Simulation summary

Formula & Symmetry & System & Method & Bulk modulus [GPa] \\
\hline
ReCr3B2 & Fdd2 & spin polarization neglected & DFT-r2SCAN & 337 \\
CoHoBS & P4/nmm & - & DFT-PBE & 103 \\
Ir4NiLa & Ima2 & - & DFT-r2SCAN & 223 \\
Y2RhPd & Fm-3m & - & DFT-r2SCAN & 106 \\